Calculated properties

compound	case	functional	remark	result
a single Pb adatom on bare tetragonal W2N(001), of the β-Mo2N type	-	rev-vdW-DF2	the same calculation in r2SCAN+rVV10 missed its lab check on metal adatoms; the surface is metastable, as it has a lower form	adatom adsorption energy, E_ads = E(slab+atom) − E(slab) − E(atom) -4.197 eV
a-InGaZnO₄ surface at a coverage of 6.9 OH/nm²	band of the O-H stretch of weakly hydrogen-bonded OH bonded to Ga (one mode per cell) at the reacting site before the step O-SiH2(NHtBu)* + H2O → O-SiH2(OH)* + tBuNH2 (earlier: SiH2(NHtBu)2 binds at O-H and loses NHtBu as tBuNH2), computational cell 1.2 nm² in area	GGA-PBEsol	one small patch, and a learned potential made the glass	average length of the stretching bonds 0.973 Å